DFT results

crystal & symmetry & method & calculated min. direct gap [eV] \\
\hline
BaSr2MnS4 & Cmcm & DFT-HSE06 & 2.97 \\